Simulation summary

| Formula | Case | Theory | Remark | Initial-state O 1s core-level binding energy shift relative to the O average in the defect-free film [eV] | Defect-induced initial-state shift in the O 1s binding energy of the same atom [eV] |
|---|---|---|---|---|---|
| In-Ga-Zn oxide (amorphous, 1:3:6 metal atomic ratio) | O atom (of a hydroxyl; neighbours Ga at 1.99 Å (which has 4 O), Zn at 2.03 Å (4 O), Zn at 2.15 Å (4 O); H at 0.969 Å; 0.97 Å from the defect) at interstitial H (charge +1; as a hydroxyl; nearest metals Ga at 2.4 Å, Zn at 2.4 Å, Zn at 2.6 Å, Ga at 3.2 Å and Zn at 3.4 Å) | DFT (r2SCAN) | not checked against measurements; a learned potential made the glass; without the cell's charged background, about 0.2 eV higher per unit of positive charge; with the core hole its sign may differ | 1.23 | 1.40 |